DFT (r2SCAN) run on a-In-Ga-O (cation ratio In:Ga = 1:1), 13 O atoms (those within 4 Å of the defect) at interstitial H (charge -1; as H on metal; nearest metals In at 1.8 Å, In at 2.1 Å, In at 3.1 Å, Ga at 3.3 Å and Ga at 3.3 Å) (remark: not checked against measurements; a learned potential made the glass; usually not the lowest form at this charge; includes a lasting rearrangement of the glass; without the cell's charged background, about 0.2 eV higher per unit of positive charge) finished: mean initial-state chemical shift in O 1s binding energy with respect to the same sites in the defect-free host = 0.03 eV